Calculations on a vacancy of Ga next to interstitial H in InGaZnO4 in P2/m (with its cations ordered, net spin 0 μB at charge 0 and 1 μB at charge -1, in a metastable form at charge 0) with DD-r²SCAN (remark: one charge is never the lowest (negative U); a lower electronic state was found; the carrier changes its orbital on the way; such barriers missed their lab check, and real ones can be far lower) yield a classical capture barrier from the configuration-coordinate curves (hole capture at charge -1) of 0.23 eV and a Marcus capture barrier (hole capture at charge -1) of 0.20 eV.